According to r2SCAN meta-GGA, Mg2Ag2Zn15 [R-3m] has a mean atoms-in-molecules (AIM) charge on Mg of 1.60 e, a mean atoms-in-molecules (AIM) charge on Ag of -0.41 e and a mean atoms-in-molecules (AIM) charge on Zn of -0.16 e.
According to r2SCAN meta-GGA, BiSc2RuO8 [Cmmm] has a mean atoms-in-molecules (AIM) charge on Bi of 2.52 e, a mean atoms-in-molecules (AIM) charge on Sc of 2.14 e, a mean atoms-in-molecules (AIM) charge on Ru of 2.16 e and a mean atoms-in-molecules (AIM) charge on O of -1.12 e.
According to r2SCAN meta-GGA, Sc2FePtC [P4/mmm] has a mean atoms-in-molecules (AIM) charge on Sc of 1.69 e, a mean atoms-in-molecules (AIM) charge on Fe of 0.30 e, a mean atoms-in-molecules (AIM) charge on Pt of -1.85 e and a mean atoms-in-molecules (AIM) charge on C of -1.83 e.
According to r2SCAN meta-GGA, AgCrSnS3 [Cmcm] has a mean atoms-in-molecules (AIM) charge on Ag of 0.27 e, a mean atoms-in-molecules (AIM) charge on Cr of 1.42 e, a mean atoms-in-molecules (AIM) charge on Sn of 1.10 e and a mean atoms-in-molecules (AIM) charge on S of -0.93 e.
According to r²SCAN+rVV10, AsTe [P-1] has a mean atoms-in-molecules (AIM) charge on As of 0.06 e and a mean atoms-in-molecules (AIM) charge on Te of -0.06 e.
According to r2SCAN meta-GGA, Cu2AgAu2Ga2 [C2/m] has a mean atoms-in-molecules (AIM) charge on Cu of 0.05 e, a mean atoms-in-molecules (AIM) charge on Ag of 0.06 e, a mean atoms-in-molecules (AIM) charge on Au of -0.52 e and a mean atoms-in-molecules (AIM) charge on Ga of 0.45 e.
At the r2SCAN meta-GGA level, CaPd9Sn2 [P4/mmm] shows a mean atoms-in-molecules (AIM) charge on Ca of 1.33 e, a mean atoms-in-molecules (AIM) charge on Pd of -0.35 e and a mean atoms-in-molecules (AIM) charge on Sn of 0.89 e.
At the r2SCAN meta-GGA level, MoMnAl2 [P4mm] shows a mean atoms-in-molecules (AIM) charge on Mo of -0.79 e, a mean atoms-in-molecules (AIM) charge on Mn of -1.09 e and a mean atoms-in-molecules (AIM) charge on Al of 0.94 e.
According to r2SCAN meta-GGA, Au8Al [I4/mmm] has a mean atoms-in-molecules (AIM) charge on Au of -0.22 e and a mean atoms-in-molecules (AIM) charge on Al of 1.77 e.
At the r2SCAN meta-GGA level, Pd2CuSb [Fm-3m] shows a mean atoms-in-molecules (AIM) charge on Pd of -0.36 e, a mean atoms-in-molecules (AIM) charge on Cu of 0.25 e and a mean atoms-in-molecules (AIM) charge on Sb of 0.48 e.
According to r2SCAN meta-GGA, Nb4SbS8 [P6_3/mmc] has a mean atoms-in-molecules (AIM) charge on Nb of 1.59 e, a mean atoms-in-molecules (AIM) charge on Sb of 1.32 e and a mean atoms-in-molecules (AIM) charge on S of -0.96 e.
According to r2SCAN meta-GGA, NiAs-type MoN [P6_3/mmc] has a mean atoms-in-molecules (AIM) charge on Mo of 1.48 e and a mean atoms-in-molecules (AIM) charge on N of -1.48 e.
At the r2SCAN meta-GGA level, Lu5Sn3O [P6_3/mcm] shows a mean atoms-in-molecules (AIM) charge on Lu of 1.51 e, a mean atoms-in-molecules (AIM) charge on Sn of -2.00 e and a mean atoms-in-molecules (AIM) charge on O of -1.52 e.
According to r2SCAN meta-GGA, Sr2Pt3CuSb4 [P-4m2] has a mean atoms-in-molecules (AIM) charge on Sr of 1.45 e, a mean atoms-in-molecules (AIM) charge on Pt of -1.14 e, a mean atoms-in-molecules (AIM) charge on Cu of -0.03 e and a mean atoms-in-molecules (AIM) charge on Sb of 0.14 e.
According to r2SCAN meta-GGA, Zr2Cu2Ga [Immm] has a mean atoms-in-molecules (AIM) charge on Zr of 1.33 e, a mean atoms-in-molecules (AIM) charge on Cu of -1.03 e and a mean atoms-in-molecules (AIM) charge on Ga of -0.60 e.
According to r2SCAN meta-GGA, Ca3Pd3Sn [Cmcm] has a mean atoms-in-molecules (AIM) charge on Ca of 1.37 e, a mean atoms-in-molecules (AIM) charge on Pd of -1.23 e and a mean atoms-in-molecules (AIM) charge on Sn of -0.41 e.
According to r2SCAN meta-GGA, DyAgSe2 [P2_12_12_1] has a mean atoms-in-molecules (AIM) charge on Ag of 0.33 e, a mean atoms-in-molecules (AIM) charge on Dy of 1.89 e and a mean atoms-in-molecules (AIM) charge on Se of -1.11 e.
According to r²SCAN+rVV10, CsHI3 [P-1] has a mean atoms-in-molecules (AIM) charge on Cs of 0.83 e, a mean atoms-in-molecules (AIM) charge on H of 0.05 e and a mean atoms-in-molecules (AIM) charge on I of -0.29 e.
At the r2SCAN meta-GGA level, MgWO4 [C2/c] shows a mean atoms-in-molecules (AIM) charge on Mg of 1.79 e, a mean atoms-in-molecules (AIM) charge on W of 3.11 e and a mean atoms-in-molecules (AIM) charge on O of -1.22 e.
At the r2SCAN meta-GGA level, Hf2Ni9Ge [P4/mmm] shows a mean atoms-in-molecules (AIM) charge on Hf of 1.60 e, a mean atoms-in-molecules (AIM) charge on Ni of -0.38 e and a mean atoms-in-molecules (AIM) charge on Ge of 0.18 e.
At the r²SCAN+rVV10 level, Ba3ThSe7 [Imm2] shows a mean atoms-in-molecules (AIM) charge on Ba of 1.44 e, a mean atoms-in-molecules (AIM) charge on Th of 2.23 e and a mean atoms-in-molecules (AIM) charge on Se of -0.94 e.
According to r²SCAN+rVV10, La6NiRu2Cl3 [C2/m] has a mean atoms-in-molecules (AIM) charge on La of 1.31 e, a mean atoms-in-molecules (AIM) charge on Ni of -1.51 e, a mean atoms-in-molecules (AIM) charge on Ru of -1.84 e and a mean atoms-in-molecules (AIM) charge on Cl of -0.88 e.
According to r2SCAN meta-GGA, RbHgF2 [Pm] has a mean atoms-in-molecules (AIM) charge on Rb of 0.90 e, a mean atoms-in-molecules (AIM) charge on Hg of 0.65 e and a mean atoms-in-molecules (AIM) charge on F of -0.78 e.
At the r2SCAN meta-GGA level, BaCrN2 [Cmce] shows a mean atoms-in-molecules (AIM) charge on Ba of 1.43 e, a mean atoms-in-molecules (AIM) charge on Cr of 1.53 e and a mean atoms-in-molecules (AIM) charge on N of -1.48 e.